Calculated properties

formula & space group & method & result \\
\hline
Cs$_3$Al$_2$Bi$_3$ & P2$_1$/m, no. 11 & r2SCAN shifted to the HSE06 gap + spin-orbit coupling & calculated absorption edge offset above E$_g$ 0.29 eV; lowest photon energy with direct absorption coefficient α$_{dir}$ ≥ 10 μm⁻¹ 1.59 eV; 589 nm absorption coefficient due to k-conserving transitions 22 per μm; theoretical maximum power conversion efficiency of a 0.5 μm thick solar cell from direct absorption 18.7 % \\
Mg$_6$IrCu$_5$ & Cmmm, no. 65 & r2SCAN meta-GGA & stiffness matrix element C$_{44}$ 68.0 GPa; stiffness matrix element C$_{55}$ 70.3 GPa; stiffness matrix element C$_{66}$ 8.6 GPa \\
TiV$_5$Fe$_6$ & Cmmm, no. 65 & r2SCAN meta-GGA & electronic DOS at the Fermi energy 0.69 per eV per atom \\
La$_3$PtAg$_2$In$_3$ & P$\bar{6}$2m, no. 189 & r2SCAN meta-GGA & B$_0$ 70 GPa \\
Co$_2$PS$_3$ & P2$_1$, no. 4 & r2SCAN meta-GGA & electronic DOS at the Fermi energy 0.22 per eV per atom \\
CrMnPd$_{14}$ & P4/mmm, no. 123 & r2SCAN meta-GGA & shortest Cr–Pd distance 2.73 Å; closest Pd–Pd contact distance 2.73 Å; shortest Mn–Pd distance 2.74 Å \\
CsSrCuI$_4$ & P2$_1$/m, no. 11 & r2SCAN+rVV10 & n(Cs 5p) per atom summed over filled states 6.0; occupied Cs 5p band center relative to the valence band maximum -8.46 eV; n(Cu 3d) per atom summed over filled states 9.9; occupied Cu 3d band center relative to the valence band maximum -1.00 eV; n(I 5p) per atom summed over filled states 5.6; occupied I 5p band center relative to the valence band maximum -2.48 eV \\
Rb$_2$NbSe$_2$S & C2/m, no. 12 & r2SCAN+rVV10 & ΔE(VB1–VB2) 1.33 eV \\
Sr$_2$Cu$_{15}$Ga$_2$ & R$\bar{3}$m, no. 166 & r2SCAN meta-GGA & n(Cu 3d) per atom summed over filled states 9.8; centroid of the occupied Cu 3d PDOS (E$_F$ = 0) -3.08 eV; n(Ga 4s) per atom summed over filled states 1.4; centroid of the occupied Ga 4s PDOS (E$_F$ = 0) -6.47 eV; n(Ga 4p) per atom summed over filled states 2.7; centroid of the occupied Ga 4p PDOS (E$_F$ = 0) -3.93 eV \\
LaHoPdTe$_3$ & P2$_1$/m, no. 11 & r2SCAN+rVV10 & atomic volume 28.8 Å³ per atom \\
Li2CaUF8 & I-4 & r2SCAN+U & formation energy per atom -3.82 eV/atom \\
Sc$_2$ZrTiN$_4$ & P2/m, no. 10 & r2SCAN meta-GGA & B$_0$ 243 GPa \\
Sn$_5$O$_2$(PO$_4$)$_2$ & P$\bar{1}$, no. 2 & r2SCAN meta-GGA & stiffness matrix element C$_{45}$ 0.0 GPa; stiffness matrix element C$_{46}$ 1.9 GPa; stiffness matrix element C$_{56}$ -0.6 GPa \\
Mo$_2$(PO$_4$)$_3$ & P1, no. 1 & r2SCAN+U & average atomic basin volume of molybdenum from Bader analysis 9.9 Å3; average atomic basin volume of phosphorus from Bader analysis 2.8 Å3; average atomic basin volume of oxygen from Bader analysis 16.1 Å3 \\
Zr$_2$PtGa$_3$ & Fmmm, no. 69 & r2SCAN meta-GGA & n(Zr 4d) per atom summed over filled states 3.1; centroid of the occupied Zr 4d PDOS (E$_F$ = 0) -2.46 eV; n(Pt 5d) per atom summed over filled states 8.9; centroid of the occupied Pt 5d PDOS (E$_F$ = 0) -3.98 eV; n(Ga 4s) per atom summed over filled states 1.0; centroid of the occupied Ga 4s PDOS (E$_F$ = 0) -7.52 eV \\
Sc4SnTe3 & I4/mmm & r2SCAN+rVV10 & R at λ = 450 nm 36 %; R at λ = 550 nm 37 %; R at λ = 633 nm 38 %; R at λ = 650 nm 38 % \\